Simulation summary

interfacial In in the Ru(0001)/Ti-TiN(111) coincidence interface (Ti-terminated TiN), Ru-site substitutional solute 1.2 Å off the interface plane, 1 solute per 1.01 nm², 16:13 surface-cell ratio, 13.9° in-plane rotation, TiN under 0.3% and 0.3% strain / r2SCAN meta-GGA (remark: not checked against measurements; an idealized interface, with no sites tried inside the TiN) / segregation energy from a substitutional site in bulk Ru (negative if bound) -0.46 eV
hcp-Ru STGB (10-12)[1-210] with Ar solute, solute coverage of one atom per 0.69 nm² / RPBE (remark: the same calculation in r2SCAN missed its lab check) / segregation energy from a substitutional site in bulk Ru (negative if bound) (most stable site) -1.46 eV
Ag at the coincidence interface of Ru(0001) with bcc Ta(110), one solute atom per 0.76 nm², matched at 6:5 surface cells, rotated by 19.5°, Ta strained by 0.2% and -1.8% / RPBE (remark: not checked against measurements; an idealized interface, with no sites tried inside the Ta) / segregation energy from a substitutional site in bulk Ru (negative if bound) (most stable site) -0.59 eV
Ge at the Ru(0001)/Ta-terminated WC-type TaN(0001) coincidence interface, one solute per 1.01 nm² of interface, lattice-matched at 16:13 surface cells with a 13.9° twist, mismatch strain of 2.2% and 2.2% taken up by TaN / GGA-PBEsol (remark: not checked against measurements; an idealized interface, with no sites tried inside the TaN) / segregation energy from a substitutional site in bulk Ru (negative if bound) (most stable site) -0.67 eV